compound & symmetry & theory & max. long-lived d moment (PM state) [μ_B] & max. instantaneous d moment [μ_B] & effective mass enhancement \\
\hline
Mo$_{4}$Au$_{3}$O$_{12}$ & Im$\bar{3}$ & PBEsol+DMFT & 0.158 & 1.648 & 1.180 \\